First-principles data

r2SCAN+rVV10 predicts that a Co atom (bonded to 7 C, and to Ga of the surface) of intact adsorbed CoCp(CO)2 on clean GaN(10-10) surface (1.01 nm⁻² coverage) has a shortest bond length Co-C of 1.69 Å, a longest bond length Co-C of 2.10 Å, a bond length Co-Ga (to the surface) of 2.44 Å and a height above the adsorbate-free surface's top heavy atom of 2.4 Å.